crystal	space group	method	D(EF) [per eV per atom]
RhCoAs	F4̄3m	DFT-r2SCAN	0.40
Ag₄Sr₃Ge₄	Immm	DFT-r2SCAN	0.39
Au₂AgSc₃	P3̄m1	DFT-r2SCAN	0.64
Sn₂Nb	Fddd	DFT-r2SCAN	0.54
TiBaSe₂S	P4/mmm	r²SCAN+rVV10	0.21
Ga₄AuPd₃	R3	DFT-r2SCAN	0.17
MoSc	P4/nmm	DFT-r2SCAN	0.68
GaAuNi₄	C2/m	DFT-r2SCAN	0.96
MnAgNa₂Br₆	P1	r²SCAN+U+rVV10	0.17
Zn₇Mg	Fm3̄m	DFT-r2SCAN	0.29
GaMo₄GeC₂	P6̄m2	DFT-r2SCAN	0.51
Bi₄YS₇	Cm	r²SCAN+rVV10	0.23
Zn₆Ti₅Mg	Immm	DFT-r2SCAN	0.40
mercury selenide (HgSe)	Pm3̄n	r²SCAN+rVV10	0.006
TlFe2SnO6	P1	r²SCAN+U	0.048
MoNb₂Ta	I4/mmm	DFT-r2SCAN	1.07
GaRuPuH₂	Cmcm	DFT-r2SCAN	0.51
Pt₃Y₂	C2/m	DFT-r2SCAN	0.50
CdRh₃Lu₂	P3̄m1	DFT-r2SCAN	0.19
Hf2PdZn3	P6/mmm	DFT-r2SCAN	0.64
Cd₂Hg	I4/mmm	DFT-r2SCAN	0.28
Ti₂P	I4/mmm	DFT-r2SCAN	0.55
Al₃Cu₄Mg	P4/mmm	DFT-r2SCAN	0.22
Ti3Co2Pt	P4/mmm	DFT-r2SCAN	0.89